First-principles data

## Mg2Ga2S2Se3 in P-3m1
rVV10 results
lowest optical phonon at the zone centre (negative if imaginary): 33.12 cm⁻¹

## hcp Au in P6_3/mmc, Cu_Au center, 1 in 36
GGA-PBEsol results
remark: doubtful
density of states within about 0.4 eV of the Fermi level: 0.322 states/eV per atom

## Ba3Hf2InO9 in P-3m1, Sr_Ba center (site 1 of 2), 1 in 6
LDA results
remark: doubtful: it includes the strain energy of another functional's geometry
substitution energy: 0.23 eV

## MgY2S4 in Cmc21, neutral Y-on-Mg antisite, 28-atom cell, from the pure elements
OFR2 results
remark: doubtful: it includes the strain energy of another functional's geometry
formation energy: -1.36 eV

## CaNiSnGe2 in Fmm2
BLYP results
density of states within about 0.4 eV of the Fermi level: 0.378 states/eV per atom

## UGe3 in Pm-3m, (111) facet, 9.6 Å film
PET-MAD-S 1.6 (machine-learned potential) results
surface energy: 1.09 J/m2

## Nb2WS4Se2 in Cm
HISS+SOC results
calculated band gap: 0.00 eV

## MnGa4 in Im-3m, Pt_Mn center, 1 in 8
r²SCAN+rVV10 results
density of states within about 0.4 eV of the Fermi level: 0.340 states/eV per atom
spin polarisation near the Fermi level: 20.00 %
largest spin moment on one atom: 2.146 μB